{"formula": "AlGaP2", "sg": "Pmc2_1, #26", "xc": "LDA", "volume [Å³/atom]": 19.8}